DFT results

ThSi2-type YSi2 (I41/amd) / DFT (PBEsol) / DOS within ~0.2 eV of EF 0.409 states/eV per atom